First-principles data

crystal	space group	case	theory	result
Li3 Ni2 Sc1	No. 6	-	r²SCAN	theoretical density 3.00 g/cm^3; energy relative to competing phases 33 meV atom⁻¹; E_coh per atom 3.22 eV/atom; density of states at the Fermi energy 0.53 per eV per atom
Ir1 Sb1 Sc1 Te5	No. 1	-	r²SCAN+rVV10	theoretical density 7.31 g/cm^3; energy relative to competing phases 70 meV atom⁻¹; E_coh per atom 3.95 eV/atom; density of states at the Fermi energy 0.13 per eV per atom
B4 C2 O12 Sb2	No. 14	-	r²SCAN+rVV10	theoretical density 3.49 g/cm^3; energy relative to competing phases 92 meV atom⁻¹; E_coh per atom 5.91 eV/atom
MnFeGa2Rh4O12	P-6m2	-	r²SCAN+U	theoretical density 6.70 g/cm^3
Bi2 Cs1 Na2 Y1	No. 26	-	r²SCAN	theoretical density 4.89 g/cm^3; energy relative to competing phases 107 meV atom⁻¹; E_coh per atom 2.56 eV/atom
As1 B1 F6	No. 1	-	r²SCAN+rVV10	theoretical density 3.13 g/cm^3; energy relative to competing phases 22 meV atom⁻¹; E_coh per atom 4.47 eV/atom
ordered Zr0.5Ti0.5Mn2	No. 216	no spin	r²SCAN	theoretical density 7.51 g/cm^3; E_coh per atom 3.77 eV/atom; density of states at the Fermi energy 1.801 per eV per atom
As3 Cr3 Sc1	No. 12	-	r²SCAN+rVV10	theoretical density 5.65 g/cm^3; energy relative to competing phases 201 meV atom⁻¹; E_coh per atom 4.01 eV/atom; density of states at the Fermi energy 0.29 per eV per atom
Wadsley–Roth Nb9VO25	-	-	r²SCAN+rVV10	theoretical density 4.52 g/cm^3; energy relative to competing phases 5 meV atom⁻¹; E_coh per atom 6.78 eV/atom
Ga5TiO4	C2/m	-	r²SCAN	theoretical density 5.29 g/cm^3; energy relative to competing phases 53 meV atom⁻¹; E_coh per atom 4.68 eV/atom; density of states at the Fermi energy 0.11 per eV per atom
Bi2NiS5	P21	-	r²SCAN+rVV10	theoretical density 5.78 g/cm^3; energy relative to competing phases 90 meV atom⁻¹; E_coh per atom 3.54 eV/atom; density of states at the Fermi energy 0.07 per eV per atom
In1 N5 Y4	No. 166	-	r²SCAN	theoretical density 6.31 g/cm^3; energy relative to competing phases 33 meV atom⁻¹; E_coh per atom 5.84 eV/atom